First-principles data

[r2SCAN+U+rVV10] B2 Mo1 O6 (space group P2/c): magnetic moment = 0.00 μ_B/atom